Computed values

Crystal & Space group & Method & Result \\
\hline
As4BeCdGe2 & I-4 & PET-OMAD-S (machine-learned potential) & elastic modulus C44 44.03 GPa; Poisson's ratio (Voigt–Reuss–Hill average) 0.275; isotropic aggregate VP 4.538 km s⁻¹; transverse wave speed cT in a polycrystalline solid 2.529 km s⁻¹; ΘD (elastic) 298.3 K \\
AuBaPSr & F-43m & DFT-PBEsol & elastic modulus C44 21.05 GPa; Poisson's ratio (Voigt–Reuss–Hill average) 0.266; isotropic aggregate VP 3.445 km s⁻¹; transverse wave speed cT in a polycrystalline solid 1.944 km s⁻¹; ΘD (elastic) 213.8 K \\
Ag2CaCl6Pb & R3 & DFT-PBEsol & elastic modulus C44 8.10 GPa; maximum phonon frequency at Γ (simulation cell) 228.7 1/cm; Poisson's ratio (Voigt–Reuss–Hill average) 0.420; isotropic aggregate VP 3.292 km s⁻¹; transverse wave speed cT in a polycrystalline solid 1.222 km s⁻¹; ΘD (elastic) 139.7 K \\
LaMgNO & P4/mmm & PET-OMAD-S (machine-learned potential) & elastic modulus C44 85.69 GPa; Poisson's ratio (Voigt–Reuss–Hill average) 0.335; isotropic aggregate VP 6.786 km s⁻¹; transverse wave speed cT in a polycrystalline solid 3.378 km s⁻¹; ΘD (elastic) 457.9 K \\